crystal & space group & system & lab value & functional & remark & result \\
\hline
Cd2HgSTe2(010) & No. 44 & t_film = 6.7 Å & - & PET-OMat-S+D3(BJ) (machine-learned potential) & - & specific surface energy 0.4 J m⁻² \\
Ge3Si3N8 & No. 174 & neutral V_N (next to 3 Ge), 28-atom supercell, referenced to the pure elements & - & PBE+D3(BJ) & doubtful: it includes the strain energy of another functional's geometry & E_form 2.8 eV \\
Mg2PdAg & No. 123 & Pb_Ag, 1 out of 8 & - & PBE & - & a-axis lattice constant 3.240 Å; length of lattice vector c 6.777 Å; average of the 14 shortest interatomic distances from the doping site 3.137 Å; relative variation of the volume per atom 2.181 % \\
TiSiC2 & P3m1 & (11-20) surface, 4.8 Å film & - & HSE06 & - & calculated bandgap 0.5 eV \\
Ta3Nb & No. 225 & - & - & WC & - & density of states N(E) averaged over approximately E_F ± 0.4 eV 1.344 states/eV per atom \\
HfTi2N3 & No. 139 & neutral Ti_Hf, 30-atom host supercell & - & optB88-vdW & - & density of states N(E) averaged over approximately E_F ± 0.4 eV 0.408 states/eV per atom \\
CuSi2P3 & No. 156 & Se_P (next to 4 Si), 1 out of 12 & - & PBE & - & density of states N(E) averaged over approximately E_F ± 0.4 eV 0.391 states/eV per atom \\
InGaPAs(11-20) & No. 156 & t_film = 8.3 Å & - & HSE06@PBE & - & calculated bandgap 2.0 eV \\
O-form phosphorus pentoxide & - & neutral V_O (site 3 of 3), supercell size: 42 atoms, chemical potential limit: P-rich & - & MACE-MPA-0 (machine-learned potential) & - & E_form 2.0 eV \\
In2Ga2P3Bi & No. 8 & - & - & LDA & doubtful & density of states N(E) averaged over approximately E_F ± 0.2 eV 0.082 states/eV per atom \\
bismuth oxysulfide(100) & No. 139 & t_film = 3.8 Å & - & SevenNet-0 (machine-learned potential) & - & specific surface energy 0.3 J m⁻² \\
Cs2AgInCl4F2 & No. 139 & - & - & PBEsol & - & calculated bandgap 1.1 eV \\
Li3NbTe2S2 & Cmm2 & - & - & PET-OMAD-S (machine-learned potential) & - & shear modulus (VRH average) 4.39 GPa; polycrystalline Young's modulus (Hill) 11.48 GPa; max. Γ phonon freq. (computed cell) 462.5 cm⁻¹; mixing enthalpy with respect to P-43m Li3NbS4 and P-43m Li3NbTe4 -9.861 meV per atom; ν_H 0.308; longitudinal acoustic velocity (polycrystalline average) 2.316 km s⁻¹ \\
α-SnO & P4/nmm & - & a = 3.796 Å (litharge type (B10)) & r2SCAN+D3(BJ) & - & a-axis lattice constant 3.795 Å; length of lattice vector c 4.787 Å \\
GeSiO4 & No. 47 & B_Ge (site 2 of 2), 1 out of 6 & - & HSE06 & - & calculated largest energy gap near the Fermi level 4.335 eV; calculated HOMO-LUMO energy gap ΔE_HL 0.275 eV; net spin magnetisation per cell 0.998 μ_B; maximum spin magnetic moment on a single atom 0.249 μ_B \\
InN & F-43m & (110) surface, 8.9 Å film & - & PBE & - & specific surface energy 1.3 J m⁻² \\